KCr3S5 [C2/m] was studied in DFT (r2SCAN) (remark: without LO-TO splitting), where its highest optical phonon frequency at Γ equals 388 cm⁻¹.
Within PBEsol+U, pyrochlore In2Ru2O7 (remark: without LO-TO splitting) is found to have a highest optical phonon frequency at Γ of 750 cm⁻¹.